{"compound": "Ca2O3Sr", "space_group": "P-3m1, No. 164", "system": "substitutional Li impurity at the Sr site (LiSr)", "method": "r2SCAN with HSE06 band edges", "remark": "further charges may be stable", "unpaired electrons (charge 0)": 1, "unpaired electrons (charge -1)": 0.00}
{"compound": "tetragonal CaO4W", "system": "W interstitial (W_i)", "method": "r2SCAN with HSE06 band edges", "remark": "further charges may be stable", "emission width at 300 K (electron capture at charge +3) [eV]": 0.59}
{"compound": "β-BrHfN", "method": "r2SCAN+rVV10", "nearest neighbours (Hf–N) [Å]": 2.12, "nearest neighbours (Hf–Br) [Å]": 2.87}
{"compound": "IrO6Y3", "space_group": "R-3, No. 148", "system": "H at an interstitial site (H_i)", "method": "DD-RSH-CAM", "transition level above valence band (+1/-1) [eV]": 2.73, "transition level below conduction band (+1/-1) [eV]": 2.56}
{"compound": "garnet Al5O12Y3", "space_group": "Ia-3d, No. 230", "system": "B hopping between interstitial positions, +3 charge state", "method": "r²SCAN", "migration barrier (in all three dimensions) [eV]": 1.27}
{"compound": "(101)-oriented CuGaSTe surface", "space_group": "I2_12_12_1, No. 24", "system": "Cu-terminated, with S beneath, from the bulk band edges", "method": "r²SCAN", "electron affinity [eV]": 4.29}
{"compound": "Ag2CdSnSeS3", "space_group": "Cm", "system": "F on S's site, site 2a at 0.86 0 0.72, in the growth that favours it most", "method": "r2SCAN+rVV10 with HSE06 band edges", "formation energy with Fermi level in mid gap [eV]": 1.04}
{"compound": "GaLiO8W2", "space_group": "P2/c, No. 13", "system": "substitutional F impurity at the O site (FO), on the 4g position, fractional coordinates 0.37, 0.38, 0.43", "method": "r2SCAN with HSE06 band edges", "unpaired electrons (charge +1)": 0.00, "unpaired electrons (charge 0)": 1, "unpaired electrons (charge -1)": 0.00}
{"compound": "Ba2MgC6O6N6", "space_group": "R-3", "system": "Co on Mg's site, in equilibrium with the phases into which the crystal would decompose", "method": "r2SCAN with HSE06 band edges", "formation energy with Fermi level in mid gap [eV]": 0.94}
{"compound": "anatase TiO2", "space_group": "I41/amd", "system": "Ca on Ti's site, in the growth that favours it most", "method": "r2SCAN with HSE06 band edges", "remark": "further charges may be stable", "formation energy with Fermi level in mid gap [eV]": 3.21}
{"compound": "corundum-type In2O3", "system": "substitutional Mg impurity at the In site (MgIn)", "method": "r2SCAN with HSE06 band edges", "remark": "further charges may be stable", "unpaired electrons (charge 0)": 1, "unpaired electrons (charge -1)": 0.00}
{"compound": "Bi1.875As0.125S3", "space_group": "Pnma", "system": "random alloy", "method": "r2SCAN+rVV10", "formation energy [eV per atom]": -0.43}
{"compound": "(100)-oriented AsBi3Se3 surface", "space_group": "P2_1/m, No. 11", "system": "Se-terminated, with Bi beneath, from the bulk band edges", "method": "HSE", "ionization potential [eV]": 5.23}
{"compound": "Li5O5Ta", "space_group": "C2/m, No. 12", "system": "Li interstitial (Li_i)", "method": "r2SCAN with HSE06 band edges", "remark": "further charges may be stable", "unpaired electrons (charge +1)": 0.00, "unpaired electrons (charge 0)": 1}
{"compound": "LaMgO6SrTa", "space_group": "Pc, No. 7", "system": "substitutional Co impurity at the Mg site (CoMg)", "method": "r2SCAN with HSE06 band edges", "remark": "further charges may be stable", "transition level above valence band (0/-1) [eV]": 4.41, "transition level below conduction band (0/-1) [eV]": 1.39}
{"compound": "(101)-oriented AuF12Sb2 surface", "space_group": "P-1, No. 2", "system": "terminated by 2 F, with F beneath, from the bulk band edges", "method": "HSE", "ionization potential [eV]": 10.25}
{"compound": "α-quartz O2Si", "system": "Fe hopping between interstitial positions, +1 charge state, unpaired electrons: 3", "method": "RPA+ on r2SCAN's orbitals", "remark": "this method missed its lab check", "migration barrier (along [0 0 1]) [eV]": 0.16}
{"compound": "silver hollandite (AgMn4O8)", "system": "(310) face, O-terminated, with 2 O beneath", "method": "r²SCAN", "tensile surface stress averaged over directions [N/m]": 2.6}
{"compound": "(111)-oriented GaHfIrRu surface", "space_group": "F-43m, No. 216", "system": "terminated by a half layer of Ru, with Hf beneath and, on the other side, terminated by a half layer of Ru, with Ga beneath", "method": "r²SCAN", "mean surface energy [J/m²]": 2.78, "mean tensile surface stress averaged over directions [N/m]": 2.7}
{"compound": "(010)-oriented GaNTi3 surface", "space_group": "Cmcm, No. 63", "system": "terminated by a half layer of Ga, with 2 Ti beneath", "method": "r²SCAN", "work function [eV]": 4.98}
{"compound": "CaB2O(OH)6·2H2O", "space_group": "P-1", "system": "(011) surface, ending in H over H", "method": "r2SCAN+rVV10", "empty surface states below conduction bottom [eV]": 0.22, "tensile surface stress averaged over directions [N/m]": 0.3}
{"compound": "(011)-oriented CoC8O4F4·4H2O surface", "space_group": "P-1, No. 2", "system": "F-terminated, with H beneath", "method": "r2SCAN+U+rVV10", "moment within spheres of topmost atoms (Co) [μB]": 2.63}
{"compound": "wurtzite GaN", "system": "N interstitial (N_i)", "method": "HSE", "net spin moment (charge +3) [μB]": 0, "net spin moment (charge +2) [μB]": 1, "net spin moment (charge +1) [μB]": 2, "net spin moment (charge 0) [μB]": 1, "net spin moment (charge -1) [μB]": 0}
{"compound": "C4H14F2N2O10P2U2", "space_group": "P-1", "system": "(001) surface, ending in H (out of NHF) over NF (out of NHF) and H", "method": "r2SCAN+rVV10", "outer atoms move out from slab middle (H) [Å]": -0.10}